Simulation summary

α-quartz SiO₂, Cu atom occupying a Si lattice site (Cu_Si), charge -2, spin 1/2, about C2 symmetry, nucleus: O with 2 Si at 1.59 to 1.64 Å, 4.37 Å from the atom with the most spin, mean of 2 alike by hybrid DFT (HSE06) => oxygen-17 hyperfine interaction tensor eigenvalue closest to zero -1.95 MHz, ¹⁷O A-tensor eigenvalue of intermediate magnitude -2.01 MHz, oxygen-17 hyperfine interaction tensor eigenvalue farthest from zero -2.97 MHz, core contribution to the ¹⁷O Fermi contact term 0.15 MHz
monoclinic HfO₂ [P2₁/c, monoclinic], Cr atom occupying a Hf lattice site (Cr_Hf), charge +2, spin 1, about C1 symmetry, nucleus: O with 3 Hf at 2.15 to 2.20 Å and 1 O at 2.38 Å, 2.96 Å from the atom with the most spin by hybrid DFT (HSE06) (remark: a lower, rearranged state exists) => oxygen-17 hyperfine interaction tensor eigenvalue closest to zero 35.1 MHz, ¹⁷O A-tensor eigenvalue of intermediate magnitude 35.4 MHz, oxygen-17 hyperfine interaction tensor eigenvalue farthest from zero -148 MHz, core contribution to the ¹⁷O Fermi contact term 51.9 MHz